First-principles data

Calculations on C₁₀H₁₂Cl₂CuN₄O₂ (space group No. 2) with hybrid DFT (HSE06) yield a sizes of the largest moments within atomic spheres (Cu) of 0.72 μB.
Calculations on CePaTi2O8 (space group I-4) with hybrid DFT (HSE06) yield a sizes of the largest moments within atomic spheres (Ce) of 0.93 μB.